We ran HSE06-D3(BJ)//r2SCAN+rVV10 on the etch step (*O)2Si(OH)2 + H2O(g) → (*O)Si(OH)3 + *OH (H2O breaking the Si-O back bond, with a neighbouring group of the surface as the proton's relay; once the site has reacted with 1 H2O) on amorphous Si₂N₂O surface bearing 1.7 NH₂ groups, 3.4 OH groups and 3.4 NH groups per square nanometer (Si site with initial Si-O bond lengths of 1.60, 1.63, 1.63 and 1.63 Å, cleavage of the 1.63 Å bond, 1.18 nm² surface cell) (remark: not checked against measurements; one patch of a glass that a learned potential made; one site of one small amorphous model; the surface is metastable, as it has a lower form) and found that its reactant adsorption energy (negative if bound) is -0.75 eV and its reaction energy at the most favourable site found (product relative to separated reactants) is -0.96 eV. When polar orthorhombic (Pca21) ZrO2 with Mg on 3.12% of the cation sites and Ta on 6.25% of the cation sites (stress-free, one quasi-random Zr29Ta2MgO64 cell, uniform polarization reversal with the polar and spacer layers swapping roles) is calculated with DFT-r2SCAN (remark: not checked against measurements; another path to the same state is lower), the ferroelectric switching energy barrier is 61.7 meV per formula unit. When the reaction GeH4(g) → GeH3* + H* (dissociative adsorption; GeH3 goes to the In rest atom and H to the In adatom) at an adatom and the nearest rest atom (bare In and bare In) on clean InN(0001)-(2×2) surface with In adatoms (slab model with a 1.30 nm² lateral cell) is calculated with r2SCAN+rVV10 (remark: this method missed its lab check on barriers; its electronic state is in doubt; the path was followed in a higher electronic state; the surface has already gained unpaired spins), the forward reaction barrier from the adsorbed state is 0.61 eV and the overall reaction barrier, maximum energy rise from any state to a subsequent state is 0.61 eV. When AlH(acac) on Al/Ru-terminated RuAl(110) (acac: acetylacetonate) is calculated with r2SCAN+rVV10//rev-vdW-DF2 (remark: the same calculation in rev-vdW-DF2 missed its lab check; the slab's lower magnetic state isn't used), the formation energy relative to Al(s), CH₄(g), H₂O(g) and H₂(g) is 1.54 eV. When the niobium–zinc complex (Nb_Sn–Zn_Sn) in rutile SnO₂ (charge 0, spin 1/2, about Cs symmetry, nucleus: Sn with 6 O at 2.01 to 2.14 Å, 2.14 Å from the atom with the most spin) is calculated with DD-PBE0 on HSE06 geometries (remark: the isotropic part lacks core polarization), the ¹¹⁹Sn isotropic hyperfine parameter is 139 MHz and the axial component b of the tin-119 hyperfine tensor (A∥ = A_iso + 2b) is 5.41 MHz. We ran RPBE on diffusion of the interstitial N in bulk C54 TiSi2 (remark: the same calculation in r2SCAN missed its lab check) and found that its migration energy is 0.82 eV. We ran PBEsol on r2SCAN+rVV10 geometries on a short-circuited Pt(111)/wurtzite Al₀.₆₇Sc₀.₃₃N(0001)/Pt(111) capacitor (8 cation planes thick, ordered alloy with zigzag chains of the rarer cation, fcc Pt strained to fit the film, single domain, with 1/3 O added for each outermost cation at its top interface) (remark: not checked against measurements; an interface reacted; such voltages were far off in lab checks, mostly with the wrong sign) and found that its built-in voltage Vbi (top minus bottom electron barrier, D = 0) is -0.64 V. When a shorted capacitor of polar (Pca21) Hf0.5Zr0.5O2 (001) on Ti-ended TiN(111) and under Al(111) (8 cation planes thick, ordered alloy, rock-salt TiN and fcc Al strained to fit the film, abrupt single-domain model, polarization counted from cubic fluorite) is calculated with LDA on r2SCAN+rVV10 geometries (remark: not checked against measurements; the top electrode is strained by up to 6.9%; an electrode reconstructed), the up-minus-down polarization difference in n-type SBH, averaged over both electrodes is 0.49 eV and the areal energy difference ΔE/A (polarised up minus polarised down) is -0.32 J m⁻². We ran DFT-r2SCAN on Be migration by the vacancy mechanism in MoP (space group P-6m2) (on P's site, paired with a vacancy of P) (remark: not checked against measurements) and found that its vacancy–solute binding energy, positive for attraction is -0.08 eV. When dissociation of adsorbed Si₂H₆ into 2 adsorbed SiH₃ on Mo(321) at a Br precoverage of 6.3 nm⁻² (slab area 1.11 × 10⁻¹⁴ cm² per cell) is calculated with harmonic transition-state theory on r2SCAN+rVV10//rev-vdW-DF2 (remark: the same calculation in rev-vdW-DF2 missed its lab check on clean surfaces' barriers; the layer rearranges into a higher form than its reference, and a lower one may exist; the barrier may be far too high, as the path may not begin at the reactant's lowest pose; only an estimate, as no saddle converged), the lg(k_rev/s⁻¹) at 300 °C, site-normalised, unit coverages is -15.4. When thermal ALD of CuAl2 on Al/Cu-terminated θ-CuAl2(101) from [Cu(iPr-amd)]2, then AlCl3, then H2 (doses: 10 Pa for 2 s then 100 Pa for 10 s then 100 Pa for 10 s, with 5 s purges, iPr-amd: N,N'-diisopropylacetamidinate) is calculated with a mean-field microkinetic model on RPBE//rev-vdW-DF2 (worse than guessing on published processes) (remark: this model missed its lab check; growth from the precursor alone may be false; the precursor already loosens a ligand as it lands; the model has no sink for the precursor's carbon, so any that stays limits growth; saturation is unsure, as dense layers rebuild the surface; self-limited growth, off the film's composition, with solid C favoured; not yet steady), the net Al loading per cycle at T = 200 °C is 0.00 atoms/nm² and the net Cu loading per cycle at T = 200 °C is 0.33 atoms/nm². We ran DFT-HSE06 on Ga on Al's site next to N on O's site in θ-Al2O3 (space group C2/m) (charge 0, spin 1/2, on the Al site with 4 O at a mean 1.77 Å and the O site with 3 Al at a mean 1.79 Å, about C1 symmetry, nucleus: O with 3 Al at 1.75 to 1.88 Å, 2.72 Å from the atom with the most spin) and found that its smallest-magnitude principal value of the ¹⁷O hyperfine tensor is 0.38 MHz, its intermediate-magnitude principal value of the ¹⁷O hyperfine tensor is 0.42 MHz, its largest-magnitude principal value of the ¹⁷O hyperfine tensor is -7.94 MHz and its core spin-polarisation contribution to A_iso(¹⁷O) is 1.98 MHz. We ran r2SCAN + one-dimensional multiphonon theory with HSE06 coupling on chlorine on the oxygen site (Cl_O) in cuprite (Cu₂O) (N↑ − N↓ equivalent to 1 μB at q = 0 and 0 μB at q = -1, higher-lying local minimum at q = 0) (remark: it has rearranged away from the named sites; one charge is never the lowest (negative U); such values missed their lab check badly, and real capture can be far faster) and found that its σn (direct multiphonon, 300 K, q = 0) is 4.3e-19 cm². When the band of the Ge-Si stretch of SiH3 bonded to Ge (one mode per cell) at the reacting site after the step SiH4(g) → SiH3* + H* (at neighbouring atoms of two dimers in one row (bare Ge and bare Ge)) on silicon (001) (clean, 2x1 reconstruction) (computational cell 2.4 nm² in area) is calculated with r2SCAN+rVV10 (remark: the product may have lower forms), the ⟨d⟩ of the stretching bonds is 2.372 Å and the Cartesian interatomic force constant along the bond is 8.5 eV/Å². When a shorted FeCAP made of (001)-oriented Pca21 Hf₀.₅Zr₀.₅O₂ and W(110) electrodes (8 cation planes thick, ordered alloy, bcc W strained to fit the film, abrupt single-domain model, polarization counted from cubic fluorite, polarized from bottom to top, with one added O atom in the top electrode, one per 79 Å², neutral cell) is calculated with PBEsol on r2SCAN+rVV10 geometries (remark: not checked against measurements), the E_f of the added O vs. O₂ at 0 K (uncorrected) is -1.44 eV. We ran binary-encounter-Bethe (BEB) theory on Hartree-Fock orbitals with an ωB97M-V threshold on gaseous SiCl(NH2) (name: amidochlorosilicon) (remark: this method missed its lab check) and found that its peak total electron-impact ionisation cross-section is 8.91 Å². We ran DFT-HSE06 on a nitrogen-site vacancy (V_N) in cubic BN (net magnetization 1 μB (q = 0), 0 μB (q = -1)) (remark: such energies were too low in their lab check) and found that its vertical photoionization energy for electron emission from charge state -1 is 2.80 eV and its Eem^vert (h⁺ capture, initial q = -1) is 2.99 eV. When a random distribution of W on the Rh sublattice of Rh (space group Fm-3m) (concentration of 2.9 per 100 host sites) is calculated with DFT-PBEsol, the typical W–W nearest-neighbor distance is 4.17 Å, the typical separation of W from its nearest Rh neighbour is 2.63 Å and the typical Rh–Rh nearest-neighbor distance is 2.65 Å. We ran DFT-HSE06 on oxygen vacancy in amorphous In–Ta–O (In:Ta = 5:1) (sample of 11 electron-trapping sites, Fermi energy at the conduction band edge) (remark: a learned potential made the glass; not checked against measurements; single trapped electrons weren't searched, and may be lower in hybrids) and found that its fraction of sites for which q = +2 is the stable charge state is 73 % and its fraction of sites for which q = 0 is the stable charge state is 27 %. When Sr and Si co-doped wurtzite GaN (25% and 25% of cation sites, respectively) (zero pressure, one Ga₂₄Sr₁₂Si₁₂N₄₈ SQS, single-domain state) is calculated with DFT-r2SCAN (remark: the same calculation in r2SCAN+rVV10 missed its lab check), the piezoelectric tensor component d31 is -0.6 pm/V and the piezoelectric tensor component d15 is -3.9 pm/V. When O replacing a dangling-bond N atom whose back-bonds go to two Ga and one Al, near an interface of Si₃N₄ on polar Al₀.₂₅Ga₀.₇₅N (N-face Al₀.₂₅Ga₀.₇₅N(000-1)/Si₃N₄, interface no. 2, 1.1 Å on the Al₀.₂₅Ga₀.₇₅N side) is calculated with DFT-HSE06 (remark: one site in one model; shallow levels aren't counted), the equilibrium defect charge state across the full band gap of Al₀.₂₅Ga₀.₇₅N is 0.00 e. When reacted Hf(OiPr)4 (split into C9H21HfO3 (on O) and C3H7O (on Si)) on amorphous SiO₂ with a surface OH density of 4.1 nm⁻² (adsorbed at a surface density of 0.34 × 10¹⁴ per cm²) is calculated with r2SCAN on r2SCAN+rVV10 geometries (remark: one small patch, and a learned potential made the glass; the surface is metastable, as it has a lower form; other products may be lower), the ΔVL on adsorption with respect to the adsorbate-free substrate is -0.34 eV. We ran RPBE on r2SCAN+rVV10 geometries on ferroelectric orthorhombic (Pca2_1) Hf₀.₅Zr₀.₅O₂(111) sandwiched between short-circuited Rh(111) electrodes (10 cation layers thick, ordered alloy, fcc Rh strained to match the film, abrupt interfaces, single domain, polarization relative to cubic fluorite) (remark: the same calculation in r2SCAN+rVV10 missed its lab check; includes any change in the interface's bonding) and found that its change in electron Schottky barrier height on polarization reversal (P away from minus toward the electrode) is -0.09 eV. We ran LAK on r2SCAN geometries on an O atom (bonded to 3 In and 1 Zn; 3.14 Å from the defect) at an O vacancy with one H 3.0 Å away (charge -1; as H on metal; the missing O was bonded to 1 In, 1 Ga and 1 Zn; the metals nearest to the vacant site are Zn at 1.6 Å, In at 2.0 Å, Ga at 2.5 Å, Zn at 3.1 Å and Zn at 3.5 Å) in melt-quenched amorphous InGaZnO₄ (quench rate 270 K/ps) (remark: such values missed their lab check; a learned potential made the glass; it may ionize in a larger cell; metals trap two of the electrons, and in HSE06 such forms are almost never as stable as charge +1; includes a lasting rearrangement of the glass) and found that its ¹⁷O quadrupolar coupling constant C_Q is 1.25 MHz. When a Ga atom (neighbours O at 1.83, 1.86 and 1.91 Å; H at 1.60 Å; nearest metal In at 2.94 Å; 1.6 Å from the defect) at an O vacancy with one H 2.0 Å away (charge -1; as H on metal; the missing O was bonded to 3 In and 1 Ga; the metals nearest to the vacant site are Ga at 1.8 Å, In at 1.8 Å, In at 2.2 Å, In at 2.4 Å and Ga at 3.8 Å) in amorphous In-Ga-Zn oxide (In:Ga:Zn = 3:2:1) is calculated with HSE06 ΔSCF on r2SCAN geometries (remark: not checked against measurements; a learned potential made the glass; it may ionize in a larger cell; metals trap two of the electrons, and in HSE06 such forms are almost never as stable as charge +1; without the cell's charged background, about 0.2 eV higher per unit of positive charge), the Ga 2p chemical shift in binding energy, referenced to the average of all Ga sites in the defect-free film is -0.42 eV. When the conversion of adsorbed HCOOH to adsorbed CHOH plus adsorbed oxygen on Ru(0001) covered beforehand by 1.3 COD per nm² (1.59 nm² cell, cod: 1,5-cyclooctadiene) is calculated with harmonic transition-state theory on optB88-vdW//rev-vdW-DF2 (remark: the same calculation in rev-vdW-DF2 missed its lab check on clean surfaces' barriers; any barrier to entering the layer is left out), the log10 of the reactive sticking coefficient at 300 °C, neglecting site blocking by the layer is -4.0. We ran DFT-r2SCAN on N on O's site next to Ti on Zr's site in monoclinic ZrO2 (space group P21/c) (charge +3, on the O site with 3 Zr at 2.05 to 2.16 Å) and found that its Bader charge on a single O atom at 4.2 Å from the defect centre is -1.35 e. When interstitial platinum (Ptᵢ) in aluminum nitride (AlN) (defect conc. 1E20/cm³, charge 0) is calculated with HSE06 (partly with r2SCAN force constants) + T-matrix and Boltzmann transport (remark: the same calculation in r2SCAN missed its lab check), the mean phonon-defect scattering rate at 2 THz (force-constant perturbation only) is 0.83 ns⁻¹, the mean phonon-defect scattering rate at 3 THz (force-constant perturbation only) is 5.3 ns⁻¹, the mean phonon-defect scattering rate at 4 THz (force-constant perturbation only) is 25 ns⁻¹, the mean phonon-defect scattering rate at 6 THz (force-constant perturbation only) is 180 ns⁻¹, the mean phonon-defect scattering rate at 8 THz (force-constant perturbation only) is 170 ns⁻¹ and the mean phonon-defect scattering rate at 12 THz (force-constant perturbation only) is 200 ns⁻¹. When (Be, Zr)-codoped GaN in the rocksalt structure (4.17% and 4.17% of cation sites, respectively) (stress-free, Ga₄₄Be₂Zr₂N₄₈ SQS supercell, one configuration) is calculated with HSE06 on r2SCAN+rVV10 geometries (remark: the same calculation in r2SCAN+rVV10 missed its lab check), the E − Ewz is 860.4 meV per formula unit. When cadmium on the tungsten site (Cd_W) in tungsten carbide (W₂C) (space group P-31m) is calculated with DFT-r2SCAN, the net Bader charge of cadmium is 0.50 e, the μ(Cd) is 0 Bohr magnetons, the defect relaxation volume is 4.8 Å^3, the d_min(Cd-C) is 2.25 Å and the d_min(Cd-W) is 2.84 Å. When Si_Au at the 60° 1/2⟨110⟩ dislocation in Au (space group Fm-3m) (1/2⟨110⟩(111) slip system, dislocation line along ⟨110⟩, one defect every 8.7 Å along the dislocation) is calculated with r2SCAN on PBEsol geometries (remark: this method missed its lab check in other metals), the defect–dislocation interaction energy, with attraction counted as positive is 0.32 eV. When CH₂CHCH₂* scission to CH₂CHCH* + H* over Ni-terminated δ-phase Ni₂Si (100) (lattice axes b < a < c) carrying 5.7 preadsorbed SiCl per nm² (slab area 1.05 × 10⁻¹⁴ cm² per cell) is calculated with harmonic transition-state theory on rev-vdW-DF2 (remark: this method missed its lab check on clean surfaces' barriers; the layer rearranges into a higher form than its reference, and a lower one may exist), the base-10 logarithm of the forward reaction rate constant in s⁻¹ at 200 °C is -0.3, the base-10 logarithm of the forward reaction rate constant in s⁻¹ at 300 °C is 2.1, the base-10 logarithm of the forward reaction rate constant in s⁻¹ at 400 °C is 3.7 and the lg(k_rev/s⁻¹) at 300 °C, site-normalised, unit coverages is 5.5.